the gas-phase protolysis NbF5 + CH3CH(CH3)OH → Nb(CH3CH(CH3)O)F4 + HF by transition-state theory with Eckart tunneling on PW6B95-D3(BJ)//ωB97X-D3(BJ) (remark: the same calculation in ωB97M-V missed its lab check on rates; overstated, as the saddle lies below the reactants) → log10 of the high-pressure-limit rate constant (cm³ molecule⁻¹ s⁻¹) at 100 °C -14.6, log10 of the high-pressure-limit rate constant (cm³ molecule⁻¹ s⁻¹) at 200 °C -14.7, log10 of the high-pressure-limit rate constant (cm³ molecule⁻¹ s⁻¹) at 300 °C -14.8, log10 of the high-pressure-limit rate constant (cm³ molecule⁻¹ s⁻¹) at 400 °C -14.8
oxidative addition Mo(CO)5(g) + HCl(g) → MoHCl(CO)5(g) by transition-state theory with Eckart tunneling on PW6B95-D3(BJ)//ωB97X-D3(BJ) (remark: the same calculation in ωB97M-V missed its lab check on rates; part of the path wasn't followed, so the barrier may be higher; overstated, as the saddle lies below the reactants; may be far slower at low pressure) → log10 of the high-pressure-limit rate constant (cm³ molecule⁻¹ s⁻¹) at 100 °C -12.9, log10 of the high-pressure-limit rate constant (cm³ molecule⁻¹ s⁻¹) at 200 °C -12.9, log10 of the high-pressure-limit rate constant (cm³ molecule⁻¹ s⁻¹) at 300 °C -12.8, log10 of the high-pressure-limit rate constant (cm³ molecule⁻¹ s⁻¹) at 400 °C -12.7
the gas-phase ligand exchange SiF4 + BH3 → SiHF3 + BH2F by transition-state theory with Eckart tunneling on ωB97M-V//ωB97X-D3(BJ) (remark: not checked against measurements) → log10 of the high-pressure-limit rate constant (cm³ molecule⁻¹ s⁻¹) at 100 °C -21.5, log10 of the high-pressure-limit rate constant (cm³ molecule⁻¹ s⁻¹) at 200 °C -19.6, log10 of the high-pressure-limit rate constant (cm³ molecule⁻¹ s⁻¹) at 300 °C -18.4, log10 of the high-pressure-limit rate constant (cm³ molecule⁻¹ s⁻¹) at 400 °C -17.5
formation of SiCl3 and CHF3 from SiHCl3 and CF3 via gas-phase abstraction by transition-state theory with Eckart tunneling on CCSD(T)//ωB97X-D3(BJ) (remark: this method's rates of abstraction were about tenfold off measurements) → log10 of the high-pressure-limit rate constant (cm³ molecule⁻¹ s⁻¹) at 100 °C -17.2, log10 of the high-pressure-limit rate constant (cm³ molecule⁻¹ s⁻¹) at 200 °C -16.4, log10 of the high-pressure-limit rate constant (cm³ molecule⁻¹ s⁻¹) at 300 °C -15.9, log10 of the high-pressure-limit rate constant (cm³ molecule⁻¹ s⁻¹) at 400 °C -15.5
reaction of MoF5 with Si2H6 to form Mo(SiH3)F4 and SiH3F in the gas phase by transition-state theory with Eckart tunneling on ωB97M-V//ωB97X-D3(BJ) (remark: not checked against measurements; part of the path wasn't followed, so the barrier may be higher) → log10 of the high-pressure-limit rate constant (cm³ molecule⁻¹ s⁻¹) at 100 °C -19.9, log10 of the high-pressure-limit rate constant (cm³ molecule⁻¹ s⁻¹) at 200 °C -18.9, log10 of the high-pressure-limit rate constant (cm³ molecule⁻¹ s⁻¹) at 300 °C -18.2, log10 of the high-pressure-limit rate constant (cm³ molecule⁻¹ s⁻¹) at 400 °C -17.7
gas-phase reaction SiCl3(CH2CH2CH3) + Si(OH)(OSiH3)3 → Si(OSiH3)3(OSiCl2(CH2CH2CH3)) + HCl, second reactant: a molecular model of a lone silanol; surface modeled: silica by transition-state theory with Eckart tunneling on PBE0-D3(BJ)//ωB97X-D3(BJ) (remark: not checked against measurements; part of the path wasn't followed, so the barrier may be higher) → log10 of the high-pressure-limit rate constant (cm³ molecule⁻¹ s⁻¹) at 100 °C -25.0, log10 of the high-pressure-limit rate constant (cm³ molecule⁻¹ s⁻¹) at 200 °C -23.5, log10 of the high-pressure-limit rate constant (cm³ molecule⁻¹ s⁻¹) at 300 °C -22.5, log10 of the high-pressure-limit rate constant (cm³ molecule⁻¹ s⁻¹) at 400 °C -21.8
metathesis reaction RhCl3 + BH3 → RhHCl2 + BH2Cl in the gas phase by transition-state theory with Eckart tunneling on PW6B95-D3(BJ)//ωB97X-D3(BJ) (remark: not checked against measurements; in ωB97M-V at 300 °C it's limited by collisions, so only an upper bound; a ground state's spin is unsure; part of the path wasn't followed, so the barrier may be higher; needs a change of spin, so may be far slower; overstated, as the saddle lies below the reactants) → log10 of the HPL rate coefficient (cm³ molecule⁻¹ s⁻¹) on the singlet PES at 100 °C -9.2, log10 of the HPL rate coefficient (cm³ molecule⁻¹ s⁻¹) on the singlet PES at 200 °C -9.2, log10 of the HPL rate coefficient (cm³ molecule⁻¹ s⁻¹) on the singlet PES at 300 °C -9.1, log10 of the HPL rate coefficient (cm³ molecule⁻¹ s⁻¹) on the singlet PES at 400 °C -9.1
the gas-phase ligand exchange SiCl4 + SiH(CH3)3 → SiHCl3 + SiCl(CH3)3 by transition-state theory with Eckart tunneling on PBE0-D3(BJ)//ωB97X-D3(BJ) (remark: not checked against measurements) → log10 of the high-pressure-limit rate constant (cm³ molecule⁻¹ s⁻¹) at 100 °C -35.9, log10 of the high-pressure-limit rate constant (cm³ molecule⁻¹ s⁻¹) at 200 °C -31.3, log10 of the high-pressure-limit rate constant (cm³ molecule⁻¹ s⁻¹) at 300 °C -28.3, log10 of the high-pressure-limit rate constant (cm³ molecule⁻¹ s⁻¹) at 400 °C -26.2
metathesis reaction MoCl5 + SiH2Cl2 → MoHCl4 + SiHCl3 in the gas phase by transition-state theory with Eckart tunneling on r²SCAN-D4//ωB97X-D3(BJ) (ωB97X-V for some structures) (remark: not checked against measurements) → log10 of the high-pressure-limit rate constant (cm³ molecule⁻¹ s⁻¹) at 100 °C -21.8, log10 of the high-pressure-limit rate constant (cm³ molecule⁻¹ s⁻¹) at 200 °C -20.5, log10 of the high-pressure-limit rate constant (cm³ molecule⁻¹ s⁻¹) at 300 °C -19.6, log10 of the high-pressure-limit rate constant (cm³ molecule⁻¹ s⁻¹) at 400 °C -18.9
gas-phase ligand exchange WOCl4 + Al(N(CH3)2)3 → WO(N(CH3)2)Cl3 + Al(N(CH3)2)2Cl by transition-state theory with Eckart tunneling on PW6B95-D3(BJ)//ωB97X-D3(BJ) (remark: not checked against measurements; in ωB97M-V at 300 °C it's limited by collisions, so only an upper bound; overstated, as the saddle lies below the reactants) → log10 of the high-pressure-limit rate constant (cm³ molecule⁻¹ s⁻¹) at 100 °C -9.7, log10 of the high-pressure-limit rate constant (cm³ molecule⁻¹ s⁻¹) at 200 °C -9.6, log10 of the high-pressure-limit rate constant (cm³ molecule⁻¹ s⁻¹) at 300 °C -9.6, log10 of the high-pressure-limit rate constant (cm³ molecule⁻¹ s⁻¹) at 400 °C -9.5
reaction of NbF5 with SiHCl3 to form Nb(SiCl3)F4 and HF in the gas phase by transition-state theory with Eckart tunneling on ωB97M-V//ωB97X-D3(BJ) (remark: not checked against measurements) → log10 of the high-pressure-limit rate constant (cm³ molecule⁻¹ s⁻¹) at 100 °C -39.3, log10 of the high-pressure-limit rate constant (cm³ molecule⁻¹ s⁻¹) at 200 °C -34.2, log10 of the high-pressure-limit rate constant (cm³ molecule⁻¹ s⁻¹) at 300 °C -30.7, log10 of the high-pressure-limit rate constant (cm³ molecule⁻¹ s⁻¹) at 400 °C -28.3
homogeneous gas-phase protolytic reaction between HfCl4 and HI producing HfCl3I and HCl by transition-state theory with Eckart tunneling on r²SCAN-D4//ωB97X-D3(BJ) (remark: the same calculation in ωB97M-V missed its lab check on rates) → log10 of the high-pressure-limit rate constant (cm³ molecule⁻¹ s⁻¹) at 100 °C -16.4, log10 of the high-pressure-limit rate constant (cm³ molecule⁻¹ s⁻¹) at 200 °C -15.6, log10 of the high-pressure-limit rate constant (cm³ molecule⁻¹ s⁻¹) at 300 °C -15.0, log10 of the high-pressure-limit rate constant (cm³ molecule⁻¹ s⁻¹) at 400 °C -14.6
gas-phase insertion reaction of SiH2 with SiHCl3 giving SiH2ClSiHCl2 by transition-state theory with Eckart tunneling on PBE0-D3(BJ)//ωB97X-D3(BJ) (remark: the same calculation in ωB97M-V missed its lab check on rates; overstated, as the saddle lies below the reactants; may be far slower at low pressure) → log10 of the high-pressure-limit rate constant (cm³ molecule⁻¹ s⁻¹) at 100 °C -9.4, log10 of the high-pressure-limit rate constant (cm³ molecule⁻¹ s⁻¹) at 200 °C -9.7, log10 of the high-pressure-limit rate constant (cm³ molecule⁻¹ s⁻¹) at 300 °C -10.2, log10 of the high-pressure-limit rate constant (cm³ molecule⁻¹ s⁻¹) at 400 °C -10.6
gas-phase reaction of WCl5 with (CH3)2NNH2 to form W(CH3N(CH3)NH)Cl4 by proton transfer and HCl elimination by transition-state theory with Eckart tunneling on PW6B95-D3(BJ)//ωB97X-D3(BJ) (remark: the same calculation in ωB97M-V missed its lab check on rates; overstated, as the saddle lies below the reactants; strong spin-orbit coupling is left out) → log10 of the high-pressure-limit rate constant (cm³ molecule⁻¹ s⁻¹) at 100 °C -11.7, log10 of the high-pressure-limit rate constant (cm³ molecule⁻¹ s⁻¹) at 200 °C -12.5, log10 of the high-pressure-limit rate constant (cm³ molecule⁻¹ s⁻¹) at 300 °C -12.9, log10 of the high-pressure-limit rate constant (cm³ molecule⁻¹ s⁻¹) at 400 °C -13.2
the gas-phase reaction Ru(C2H5)Cp(CO)2 + Si(NH2)4 → Ru(NHSi(NH2)3)Cp(CO)2 + C2H6, second reactant: a molecular model of an amino group; surface modeled: silicon nitride by transition-state theory with Eckart tunneling on ωB97M-V//ωB97X-D3(BJ) (remark: not checked against measurements; another of the model's groups binds in the highest saddle, which may lie too low) → log10 of the high-pressure-limit rate constant (cm³ molecule⁻¹ s⁻¹) at 100 °C -39.0, log10 of the high-pressure-limit rate constant (cm³ molecule⁻¹ s⁻¹) at 200 °C -34.4, log10 of the high-pressure-limit rate constant (cm³ molecule⁻¹ s⁻¹) at 300 °C -31.2, log10 of the high-pressure-limit rate constant (cm³ molecule⁻¹ s⁻¹) at 400 °C -29.0
homogeneous gas-phase protolytic reaction between InF3 and HCOOH producing In(HCOO)F2 and HF by transition-state theory with Eckart tunneling on CCSD(T)//ωB97X-D3(BJ) (remark: the same calculation in ωB97M-V missed its lab check on rates; in ωB97M-V at 300 °C it's limited by collisions, so only an upper bound; overstated, as the saddle lies below the reactants; its basis overbinds saddles with such heavy atoms, so the barrier is probably too low) → log10 of the high-pressure-limit rate constant (cm³ molecule⁻¹ s⁻¹) at 100 °C -9.4, log10 of the high-pressure-limit rate constant (cm³ molecule⁻¹ s⁻¹) at 200 °C -9.4, log10 of the high-pressure-limit rate constant (cm³ molecule⁻¹ s⁻¹) at 300 °C -9.3, log10 of the high-pressure-limit rate constant (cm³ molecule⁻¹ s⁻¹) at 400 °C -9.3